- elementary step RhH(PF3)4* → RhH(PF3)3* + PF3* on Si-terminated RhSi(011) in the MnP structure (b < a < c setting): harmonic transition-state theory on rev-vdW-DF2 (remark: this method missed its lab check on barriers) log10(k_1/s⁻¹), forward step, T = 200 °C 6.7, log10(k_1/s⁻¹), forward step, T = 300 °C 7.7, log10(k_1/s⁻¹), forward step, T = 400 °C 8.4, log10 of the backward rate constant in site⁻¹ s⁻¹ at 300 °C and unit coverages -12.2, log10 of the reactive sticking coefficient at 300 °C -4.6
- AbC CbA-stacked bilayer HfS2 with antiparallel layer orientation, at +2% biaxial strain, sites lettered from the bottom, anions in capitals: optB86b-vdW (remark: not checked against measurements; sensitive to the choice of valence shells) total energy relative to the AbC AcB stacking 61.69 meV per unit cell, interlayer spacing d (between the facing atomic planes) 3.516 Å